Simulation summary

formula  space group  system  theory  remark  isotropic part of the ²⁹Si hyperfine tensor [MHz]  anisotropic ²⁹Si hyperfine constant b (A∥ = a + 2b) [MHz]
silicon (Si)  -  Al–S defect pair (Al(Si)–S(Si)), charge 0, spin 1/2, about Cs symmetry, nucleus: Si with 4 Si at 2.35 to 2.36 Å, 5.78 Å from the atom with the most spin  HSE06  the isotropic part lacks core polarization  -28.0  -1.39
α-quartz silica  P3221  Al dopant on a Si site, charge +1, spin 1, about C2 symmetry, nucleus: Si with 4 O at 1.59 to 1.69 Å, 1.69 Å from the atom with the most spin, mean of 2 alike  PBEsol on HSE06 geometries  HSE06, which gave the structure, may spread the hole too far; the isotropic part lacks core polarization  10.4  0.13
β-silicon nitride  -  Mg dopant on a Si site, charge -1, spin 1/2, about Cs symmetry, nucleus: Si with 4 N at 1.73 Å, 4.17 Å from the atom with the most spin, mean of 2 alike  HSE06  the isotropic part lacks core polarization  0.97  -0.23
zincblende SiGe  F-43m  interstitial Si, an ordered alloy, charge -1, spin 1/2, about C1 symmetry, nucleus: Si with 1 Si at 2.35 Å and 3 Ge at 2.41 Å, 4.34 Å from the atom with the most spin  DD-PBE0 on HSE06 geometries  the state is in doubt; probably depends on the cell's size; the isotropic part lacks core polarization  -101  -2.36
4H-silicon carbide  P63mc  C–vacancy defect pair (C(Si)–v(Si)), 4H polytype, charge -3, spin 1/2, on the hexagonal site of Si and the quasi-cubic site of Si, about Cs symmetry, nucleus: Si with 4 C at 1.87 to 1.89 Å, 4.64 Å from the atom with the most spin, mean of 2 alike  HSE06  the isotropic part lacks core polarization  -8.76  -1.48
sinoite (disilicon dinitride oxide)  -  vacancy–H defect pair (v(Si)–H(i)), charge -2, spin 1/2, about C1 symmetry, nucleus: Si with 1 O at 1.62 Å and 3 N at 1.69 to 1.75 Å, 1.69 Å from the atom with the most spin  PBEsol on HSE06 geometries  the isotropic part lacks core polarization  27.2  -1.67